{"compound": "bixbyite In2O3", "space_group": "Ia-3", "system": "Li on In's site, on the In site with 6 O neighbours at a mean 2.19 Å, net spin 1 μB at charge -1 and 0 μB at charge -2", "method": "DD-r²SCAN + one-dimensional multiphonon theory with HSE06 coupling", "remark": "one charge is never the lowest (negative U); other routes probably dominate; such values missed their lab check badly, and real capture can be far faster", "direct multiphonon capture cross-section at 300 K (electron capture at charge -1) [cm²]": 6.4e-19}
{"compound": "substrate-free HfO2 film with a thickness of 5 cation layers, cut parallel to the (111) plane of the polar Pca21 crystal", "system": "polar axis: c, biaxial strain: +3%, adsorbates: none", "method": "r²SCAN+rVV10", "remark": "not checked against measurements; the k-mesh can miss a band edge", "electron affinity (from the bulk band edge, polarization's positive face) [eV]": 1.91, "electron affinity (from the bulk band edge, polarization's negative face) [eV]": 2.72}
{"compound": "amorphous InGaZnO4", "system": "O atom (bonded to 2 In and 2 Ga; 2.72 Å from the defect) at an O vacancy (charge +2; the missing O was bonded to 3 In and 1 Zn; nearest metals In at 2.2 Å, In at 2.4 Å, Zn at 2.5 Å, In at 2.5 Å and Zn at 3.1 Å)", "method": "DFT (r2SCAN)", "remark": "not checked against measurements; a learned potential made the glass; without the cell's charged background, about 0.2 eV higher per unit of positive charge; with the core hole its sign may differ", "initial-state O 1s binding-energy shift (relative to its element's mean in the defect-free film) [eV]": 0.60, "initial-state O 1s binding-energy shift (relative to the same atom without the defect) [eV]": 0.63}
{"compound": "rhodium aluminide", "space_group": "No. 221", "system": "substrate-free layer, 0.84 nm thick, parallel to the (110) plane, number of atomic layers N = 4", "method": "DFT (r2SCAN)", "remark": "this method missed its lab check on elements' work functions", "work function [eV]": 4.88}
{"compound": "bare W(110)", "system": "O atom (bonded to C, and to 2 W of the surface; one of 2 alike) of intact adsorbed tricarbonyl(2,3-dimethylbutadiene)ruthenium, coverage 0.88 per nm²", "method": "r²SCAN on r²SCAN+rVV10 geometries", "remark": "at best metastable, as a reacted form is lower", "Bader charge of O (ground state) [e]": -1.15, "Bader charge of O (with the core hole, counting its charge) [e]": -0.76, "adsorbate's gain of Bader electrons with the core hole (which overstates the charge transfer)": 0.79}
{"compound": "ZrO2 in the polar orthorhombic Pca2_1 phase", "system": "monodomain (011) film at a biaxial strain of 0%, Voigt axes set with 1 on the long axis and 3 on the polarization vector counted from the fluorite structure", "method": "r²SCAN+rVV10", "remark": "not checked against measurements", "piezoelectric constant d33,f of a clamped film (along its normal) [pm/V]": -2.15}
{"compound": "two-atom system of uncharged P and Ir in free space", "system": "lowest state found, impact parameter b = 0, vs. Ecm", "method": "scalar-relativistic MP2", "remark": "not checked against measurements; lacks spin-orbit coupling, which matters here", "distance of closest approach (at 1 eV) [Å]": 1.563, "distance of closest approach (at 3 eV) [Å]": 1.523, "distance of closest approach (at 10 eV) [Å]": 1.422, "distance of closest approach (at 30 eV) [Å]": 1.265, "distance of closest approach (at 100 eV) [Å]": 1.039, "distance of closest approach (at 300 eV) [Å]": 0.815}
{"compound": "alpha-cristobalite SiO2 (101) surface, single silanol coverage 4.9 /nm²", "system": "reaction O-SiCl3* + H2O + H2O → O-SiCl2(OH)* + HCl + H2O (co-reactant's ligand exchange; following O-H* + SiCl4 → O-SiCl3* + HCl; the grafted Si is bonded to one O of the surface), surface supercell of 1.63 nm²", "method": "ωB97M-V//r²SCAN+rVV10", "remark": "r2SCAN+rVV10 missed its lab check on barriers; a higher saddle may lie on the way", "activation barrier (from the adsorbed state) [eV]": 0.65, "transition-state energy (relative to the separated reactants) [eV]": -0.72, "reverse barrier (from an intermediate) [eV]": 0.45, "overall barrier (largest rise from any state to a later one, desorption included) [eV]": 1.26}
{"compound": "amorphous oxide with a metal composition of In:Ga:Zn = 4:2:3", "system": "Zn atom (bonded to 3 O; 2.62 Å from the defect) at interstitial H (charge -1; as a hydroxyl; nearest metals Zn at 2.6 Å, In at 2.6 Å, In at 2.7 Å, Ga at 2.8 Å and Ga at 3.1 Å)", "method": "DFT (r2SCAN)", "remark": "not checked against measurements; a learned potential made the glass; it may ionize in a larger cell; metals trap two of the electrons, and in HSE06 such forms are almost never as stable as charge +1; without the cell's charged background, about 0.2 eV higher per unit of positive charge; with the core hole its sign may differ", "initial-state Zn 1s binding-energy shift (relative to its element's mean in the defect-free film) [eV]": 0.59, "initial-state Zn 1s binding-energy shift (relative to the same atom without the defect) [eV]": -0.12}
{"compound": "rhodium metal", "space_group": "No. 225", "system": "Vac_Rh center", "method": "DFT (r2SCAN)", "relaxation volume (108-site supercell) [Å³]": -4.9, "vibrational formation entropy [k_B]": 2.2}
{"compound": "Ni(iPr-amd)2 adsorbed on Ni/Si-terminated NiSi(111) precovered with 2.6 Si per nm²", "system": "1.54 nm² cell, iPr-amd: N,N'-diisopropylacetamidinate", "method": "RPBE//rev-vdW-DF2", "remark": "the same calculation in rev-vdW-DF2 missed its lab check on clean surfaces; the surface itself rearranges; the layer rearranges into a higher form than its reference, and a lower one may exist; it binds differently on the clean surface", "change in adsorption energy from the clean surface (positive if weaker) [eV]": -0.16}
{"compound": "amorphous Si3N4 with 4.3 NH2 and 4.3 NH per nm²", "system": "reaction N-H* + Hf(NMe2)4 → N-Hf(NMe2)3* + HNMe2 (Hf(NMe2)4 = tetrakis(dimethylamido)hafnium) at a full inhibitor layer of pivalic acid (bound by tBuCOOH + NH2* → C5H9O2* + NH3; 3.4 per nm²), less one molecule per cell,, 1.16 nm² cell, gas at 10 Pa", "method": "transition-state theory on optB88-vdW//r²SCAN+rVV10", "remark": "not checked against measurements; its edge-sharing tetrahedra may be unusually reactive; one patch of a glass that a learned potential made; the slab has a lower form; with estimated vibrations", "log10 of the net rate per site in s⁻¹, ignoring competing reactions (150 °C)": -25.3, "log10 of the net rate per site in s⁻¹, ignoring competing reactions (250 °C)": -21.7, "log10 of the net rate per site in s⁻¹, ignoring competing reactions (350 °C)": -19.3}
{"compound": "t-Hf0.5Zr0.5O2 (100) slab in vacuum (P42/nmc, 7 cation layers)", "system": "indices based on a 3.6 × 3.6 × 5.2 Å unit cell, layered Hf/Zr ordering, bare surfaces", "method": "PBEsol on r²SCAN+rVV10 geometries", "remark": "not checked against measurements", "energy of the crystal that it was cut from relative to the bulk monoclinic (P21/c) phase [meV per cation]": 106.7}
{"compound": "an isolated pair of neutral V and Tc atoms", "system": "lowest electronic state found, spin-unrestricted", "method": "scalar-relativistic r²SCAN", "expectation value of S² (0.25 Å apart)": 0.00, "expectation value of S² (0.3 Å apart)": 2.04, "expectation value of S² (0.35 Å apart)": 2.01, "expectation value of S² (0.4 Å apart)": 2.01, "expectation value of S² (0.45 Å apart)": 1.01, "expectation value of S² (0.5 Å apart)": 1.01}
{"compound": "the gas-phase reaction SiH3OCH(CH2N(CH3)2)(CH3) → SiH3OCH(CH2NCH3)(CH3) + CH3", "method": "ωB97M-V//PBE0-D3(BJ)", "remark": "not checked against measurements", "reaction enthalpy at 298 K [kJ/mol]": 329.8}
{"compound": "aluminum at the coincidence-lattice interface of iridium (111) with the tantalum-terminated (0001) face of WC-type TaN", "system": "substitution at the most open Ir site, coverage one solute per 1.02 nm², 16 and 13 surface cells matched, relative rotation 13.9°, TaN strained 2.7% and 2.7%", "method": "DFT (r2SCAN)", "remark": "not checked against measurements; an idealized interface, with no sites tried inside the TaN", "segregation energy from a substitutional site in bulk Ir (negative if bound) [eV]": 0.61}
{"compound": "AlH(dmap) adsorbed on Cu(111)", "system": "dmap: 1-dimethylamino-2-propoxide", "method": "rev-vdW-DF2", "shortest bond from adsorbate Al to surface Cu [Å]": 2.45, "shortest bond from adsorbate H to surface Cu [Å]": 1.64, "longest C-C bond length within the adsorbate [Å]": 1.53, "Al-O bond length within the adsorbate [Å]": 1.75, "C-O bond length within the adsorbate [Å]": 1.41, "Al-N bond length within the adsorbate [Å]": 2.09}
{"compound": "amorphous Al2O3 surface with an OH density of 7.2 nm⁻²", "system": "reaction Mo(CO)6 → Mo(CO)5* + CO at a full inhibitor layer of acetic acid (bound by AcOH + OH* → C2H3O2* + H2O; 5.4 per nm²), supercell area of 1.11 nm²", "method": "optB88-vdW//r²SCAN+rVV10", "remark": "not checked against measurements; a surface atom is drawn up, over an unknown barrier; one patch of a glass that a learned potential made; the reference layer relaxed to a lower form; the slab has a lower form", "reaction energy (from the separated reactants to the adsorbed products) [eV]": 1.01, "reaction energy (from the separated reactants to the separated products) [eV]": 1.25}
{"compound": "Al2O3 on Al0.25Ga0.75N(0001)", "system": "O vacancy (charge +2; 4.8 Å into the amorphous Al2O3 from the interface at the Ga face (0001) of Al0.25Ga0.75N; nearest its centre are Al at 2.1 Å, O at 2.5 Å and O at 2.7 Å) in a stack", "method": "PBEsol on HSE06 geometries", "remark": "atoms' shifts narrowly missed their lab check; one small model of the interface; the glass has partly ordered; includes a wider rearrangement of the stack", "initial-state Al 2p binding-energy shift caused by the defect (one atom 2.1 Å from the defect's centre) [eV]": 1.71, "initial-state O 1s binding-energy shift caused by the defect (one atom 2.5 Å from the defect's centre) [eV]": 0.58, "initial-state O 1s binding-energy shift caused by the defect (one atom 2.7 Å from the defect's centre) [eV]": 1.33, "initial-state O 1s binding-energy shift caused by the defect (one atom 2.8 Å from the defect's centre, the lower in value of 2 sorts there) [eV]": 0.69, "initial-state O 1s binding-energy shift caused by the defect (one atom 2.8 Å from the defect's centre, the higher in value of 2 sorts there) [eV]": 0.98, "initial-state Al 2p binding-energy shift caused by the defect (one atom 2.9 Å from the defect's centre, the lower in value of 2 sorts there) [eV]": 0.25}
{"compound": "a bilayer of α-In2Se3-type In2S3 (fourfold side down) sliding from AbBcA BaAcB to AbBcA CbBaC stacking", "system": "sites lettered from the bottom, anions in capitals", "method": "rev-vdW-DF2", "remark": "not checked against measurements; rough, as the gap is nearly or fully closed; a layer's own planes slip at some shifts, so it may keep its form only by symmetry; sensitive to the choice of valence shells", "interlayer binding energy (in AbBcA BaAcB stacking) [meV/Å²]": 16.42, "peak interlayer shear stress (out of AbBcA BaAcB stacking) [MPa]": 344}
{"compound": "pristine RuAl(110)", "system": "N atom (in C5H16NSi2; bonded to H and 2 Si, and to Ru of the surface) of reacted SiMe3(NHSiMe3) (split into C5H16NSi2 (on Ru) and CH3 (on Ru)), coverage = 1.00/nm2", "method": "PBEsol ΔSCF on r²SCAN+rVV10 geometries", "remark": "not checked against measurements; other products may be lower", "core-level N 1s binding-energy shift (relative to N bonded to H and 2 Si in gaseous SiMe3(NHSiMe3), after adding the adsorbate-free surface's work function) [eV]": -0.29}
{"compound": "*N2H4 + *O → *NH2NH + *OH on Ru(10-15)", "method": "harmonic transition-state theory on r²SCAN+rVV10//rev-vdW-DF2", "remark": "the same calculation in rev-vdW-DF2 missed its lab check on barriers; the barrier may be too low, as DFT didn't follow the whole path", "log10 of the forward rate constant in s⁻¹ (200 °C, per site at unit coverages)": 5.5, "log10 of the forward rate constant in s⁻¹ (300 °C, per site at unit coverages)": 6.7, "log10 of the forward rate constant in s⁻¹ (400 °C, per site at unit coverages)": 7.5, "log10 of the backward rate constant in s⁻¹ (300 °C, per site at unit coverages)": 5.1}
{"compound": "zircon-type hafnium orthosilicate", "system": "H_i–H_i center, charge -1, spin 1/2, about C2 symmetry, nucleus: H with 1 H at 1.24 Å and 1 Si at 1.58 Å, part of the defect and with the most spin, mean of 2 alike", "method": "hybrid DFT (HSE06)", "remark": "this charge is never the stable one", "principal ¹H hyperfine value (smallest in size) [MHz]": 547, "principal ¹H hyperfine value (middle in size) [MHz]": 551, "principal ¹H hyperfine value (largest in size) [MHz]": 574}
{"compound": "gaseous Ta(NtBu)Br2", "system": "name: dibromo(tert-butylimido)tantalum", "method": "ωB97M-V without VV10//ωB97X-D3(BJ)", "remark": "not checked against measurements", "mean static electronic polarizability [Å³]": 21.7}
{"compound": "aqueous half-reaction [RuOF4(H2O)] + 2 e⁻ ⇌ [RuF4(OH)2]²⁻", "method": "r²SCAN-D4/SMD//B3LYP-D4 with 12 explicit outer waters", "remark": "the method's mean absolute error on like measurements is 0.30 V; spin-contaminated", "standard reduction potential vs SHE [V]": 1.39}
{"compound": "amorphous oxide with a metal composition of In:Ga:Zn = 5:1:3", "system": "Zn atom (neighbours O at 1.92, 1.95 and 1.98 Å; H at 1.74 Å; nearest metal In at 3.21 Å; 1.74 Å from the defect) at an O vacancy holding two H (charge 0; as two H on metals; the missing O was bonded to 3 In and 1 Zn; nearest metals In at 2.0 Å, In at 2.5 Å, Zn at 2.5 Å, In at 2.7 Å and In at 2.8 Å)", "method": "DFT (r2SCAN)", "remark": "such values missed their lab check; a learned potential made the glass; includes a lasting rearrangement of the glass; the sign means little, as η is near 1", "quadrupole coupling C_Q of ⁶⁷Zn [MHz]": -15.1, "field-gradient asymmetry η": 0.90}
{"compound": "amorphous oxide with a metal composition of In:Ga:Zn = 3:1:2", "system": "Zn atom (bonded to 4 O; 3.78 Å from the defect) at interstitial H (charge +1; as a hydroxyl; nearest metals Zn at 2.5 Å, In at 2.7 Å, Ga at 2.8 Å, Ga at 3.0 Å and In at 3.1 Å)", "method": "DFT (r2SCAN)", "remark": "such values missed their lab check; a learned potential made the glass; the structure isn't a minimum in HSE06; the sign means little, as η is near 1", "quadrupole coupling C_Q of ⁶⁷Zn [MHz]": -18.2, "field-gradient asymmetry η": 0.91}
{"compound": "3C-SiC", "space_group": "F-43m", "system": "Cr on Si's site, neutral, 2 unpaired electrons, 1e20 defects/cm³, 300 K, relaxation-time approximation", "method": "PBEsol (partly with r²SCAN force constants) + T-matrix and Boltzmann transport", "remark": "the same calculation in r2SCAN missed its lab check; leaves out scattering by the defect's spin or reorientation; may not be converged in the phonon mesh; from a small supercell, whose images affect the defect strongly", "phonon frequency (below which 50% of the heat is carried) [THz]": 3.4, "phonon mean free path (below which 50% of the heat is carried) [nm]": 920}
{"compound": "NH2/H-terminated Si(100)-(2×1) (one of each per dimer, all NH2 on the same side of the dimer row)", "system": "band of the symmetric Mo-O stretch of O bonded to Mo (one mode per cell) at the reacting site after the step N-H* + MoO2Cl2 → N-MoO2Cl* + HCl, simulation cell of 1.2 nm²", "method": "rev-vdW-DF2", "remark": "the product may have lower forms", "harmonic wavenumber [cm-1]": 964}
{"compound": "gas-phase ion-pair dissociation e⁻ + VO(OH)3 → V(OH)3⁺ + O⁻ + e⁻", "method": "ωB97M-V//ωB97X-D3(BJ)", "remark": "not checked against measurements; unsure, as CCSD(T) disagrees", "thermochemical threshold energy at 0 K [eV]": 11.94}
{"compound": "Ta4N5", "space_group": "I4/m", "system": "Si migration by the interstitial mechanism", "method": "PBEsol on r²SCAN geometries", "remark": "not checked against measurements", "migration barrier (in all three dimensions) [eV]": 4.85, "solution energy at the highest saddle (against bulk Si) [eV]": 6.93}
{"compound": "C at the Σ17 (530)[001] symmetric tilt grain boundary in bcc Mo", "system": "one solute atom per 0.87 nm²", "method": "DFT (r2SCAN)", "remark": "not checked against measurements", "free-surface segregation energy from an interstitial site in bulk Mo (negative if bound) (solute at its most stable site on either fracture surface) [eV]": -2.59}